Compound  Symmetry  System  Method  Result
Ta2O5 (tantalum pentoxide)  Cmmm  +0.8% biaxial strain in the (010) plane  r2SCAN  longest distance from Ta to its first shell of neighbours 2.193 Å; strain normal to the (010) plane -0.479 %
TaPd2  Cmcm  +1.6% biaxial strain in the (001) plane  PBEsol  longest distance from Ta to its first shell of neighbours 2.860 Å; strain normal to the (001) plane -1.775 %